Q: What does DD-r2SCANH with spin-orbit coupling give for Ag3Al5S9 (P21)?
A: The difference between the lowest direct and fundamental band gaps (E_dir − E_g) in DD-r2SCANH is 0.00 eV.

Q: What does r2SCAN+U give for VZr₁₁O₂₄ (No. 1)?
A: The computed band gap is 1.74 eV.